Calculated properties

Formula, System, Method, Remark, kB T² d ln k/dT for the reaction from the adsorbed state at 250 °C [eV], Base-10 logarithm of the unimolecular rate constant from the adsorbed state in s⁻¹ at 250 °C, "log10 kr (reverse reaction, kr in s⁻¹) at 250 °C", log10 of the reactive sticking coefficient at 250 °C
dried amorphous SiO₂ surface exposing strained Si sites (free OH density 1.4 nm⁻²), "reaction O-H* + Hf(NMe2)4 → O-Hf(NMe2)3* + HNMe2 (Hf(NMe2)4 = tetrakis(dimethylamido)hafnium) at a full inhibitor layer of butanethiol (bound by BuSH → C4H9S* + H*; 0.7 per nm²), 1.45 nm² periodic slab, gas held at 10 Pa", transition-state theory on optB88-vdW//r²SCAN+rVV10, "not checked against measurements; from a constrained structure, not a true saddle; one patch of a glass that a learned potential made; the slab has a lower form; with estimated vibrations", 0.96, 3.9, 1.6, -0.9